Simulation summary

compound; symmetry; system; method; remark; result; experimental value
Li2SrBi2; I4/mmm; -; r²SCAN; -; atomic volume 28 Å³ per atom; -
ordered Mg0.5Zn0.5Pd; I4/mmm; -; r²SCAN; -; "density 8.56 g/cc; energy relative to competing phases -6 meV/atom; cohesive energy 3.51 eV/atom; N(EF) 0.21 per eV per atom"; -
HgZnGeS4; I-4; -; r2SCAN with independent particles and HSE06's gap, where absorption reaches 1 per μm; -; photon energy at which the absorption coefficient reaches 1 μm⁻¹ 2.83 eV; -
Ag2HgSnSe4; I-42m; -; HSE06; -; calculated band gap Eg 0.4 eV; -
dipotassium tritelluride; Immm; -; r²SCAN; -; "density 4.12 g/cc; energy relative to competing phases 11 meV/atom; cohesive energy 2.56 eV/atom"; -
Nb2V3Ga; Cm; -; r²SCAN; the magnetic order is undecided; "largest site-resolved magnetic moment 0.46 μB; spontaneous magnetization 0.00 T; abs((N_↑ − N_↓)/(N_↑ + N_↓)) at EF 0.0 %; energy of the lowest non-ferromagnetic order relative to the ferromagnetic state -3 meV per magnetic atom"; -
LiZrCoH5; Imm2; -; r²SCAN; -; "density 4.34 g/cc; energy relative to competing phases 71 meV/atom; cohesive energy 3.31 eV/atom; N(EF) 0.12 per eV per atom"; -
Au2ZnP5; F-43m; -; a learned potential, Reuss's bound at 300 K, on a structure that the potential relaxed and DFT didn't; -; MLIP-predicted bulk modulus (Reuss average) at room temperature 99.5 GPa; -
Co2P; Fm-3m; -; r²SCAN; -; "density 7.43 g/cc; cohesive energy 4.73 eV/atom; N(EF) 0.445 per eV per atom"; Co2P (Pnma): density = 7.55 g/cm³ (theoretical density)
ScMo2B4; Immm; -; isotropic Eliashberg theory in r2SCAN; -; superconducting critical temperature Tc (isotropic Migdal–Eliashberg, r2SCAN) 0.7 K; -
HgCdO2; R-3m; -; r2SCAN+rVV10; -; magnetic moment 0.0 μB per atom; -
AgI3; C2; -; r2SCAN+rVV10 with independent particles and HSE06's gap; -; "independent-particle electronic dielectric constant 8.78; polarization-dependent absorption edge shift 0.54 eV; maximum theoretical power conversion efficiency (PCE) of a solar absorber layer 500 nm thick 29.9 %"; -
HgNiBr4; R-3m; -; r2SCAN+rVV10; -; "density 6.14 g/cc; energy relative to competing phases 43 meV/atom; cohesive energy 2.51 eV/atom"; -
Hg2SnSe4; I-42m; -; r²SCAN; -; magnetic moment 0.0 μB per atom; -
Be2B2C; R-3m; -; time-dependent LDA; -; main EELS peak energy (TDDFT) 24.4 eV; -
CaAlSn; P-6m2; -; r²SCAN; -; "density 3.90 g/cc; cohesive energy 3.43 eV/atom; N(EF) 0.264 per eV per atom"; -
SrTl2; P63/mmc; -; anisotropic Eliashberg theory in r2SCAN; -; anisotropic Eliashberg Tc (r2SCAN) 0.0 K; -
LiYSe2; Cm; gap: HSE06, wavelength: 589, thickness: 500; r²SCAN; -; calculated Kane energy EP of the lowest direct interband transition 0.00 eV; -
YbAg5; P63mc; -; PBEsol, quasi-harmonic to first order; -; "αL (directional mean, 300 K, PBEsol) 18.7 ppm/°C; average Grüneisen parameter at room temperature (PBEsol) 2.31; PBEsol thermal pressure coefficient at room temperature 5.01 MPa/K"; -
stannous tungstate; P21/c; -; r2SCAN+rVV10 with independent particles and HSE06's gap; -; "independent-particle electronic dielectric constant 4.80; Abbe number 14.5; polarization-dependent absorption edge shift 0.55 eV; α at λ = 589 nm 0.00 per μm"; -
Mg2NCl; R-3m; -; r2SCAN+rVV10; -; calculated band gap Eg 3.1 eV; -
Cs2(N3)(OH); Pnma; -; r²SCAN; -; calculated band gap Eg 4.3 eV; -
ThAu2Al2; P4/nmm; -; r²SCAN; -; formation energy from the elements -0.8 eV/atom; -
YScCo4Si2B2; P4/mmm; -; PBEsol with the coupling to phonons; -; Sommerfeld constant γ 16.89 mJ/(mol K²); -
ZrO(OH)2·6H2O; Pm; NSP calculation; r2SCAN+rVV10; -; "density 2.00 g/cc; cohesive energy 4.04 eV/atom"; -
cubic MoC; Fm-3m; -; r²SCAN; -; atomic volume 10 Å³ per atom; -
W2O5Cl2; C2/m; -; optB86b-vdW; -; magnetic moment 0.0 μB per atom; -
LaYTe; I4/mmm; -; PBE; -; formation energy from the elements -0.9 eV/atom; -
YTiO3Br; C2/m; -; r²SCAN; -; formation energy from the elements -3.3 eV/atom; -
rhodium sesquisulfide; R-3; -; r²SCAN; -; "density 5.77 g/cc; cohesive energy 4.50 eV/atom"; "Rh2S3 (Pbcn): cohesive energy = 4.61 eV per atom; Rh2S3 (orthorhombic, Pbcn): density = 6.4 g/cm³"
Ra3Pd2PtCd3; P-62m; -; isotropic Eliashberg theory in PBEsol; -; superconducting critical temperature Tc from the isotropic Eliashberg equations 0.0 K; -
CuPt-type In0.5Ga0.5As; -; -; r2SCAN+rVV10; -; atomic volume 25 Å³ per atom; -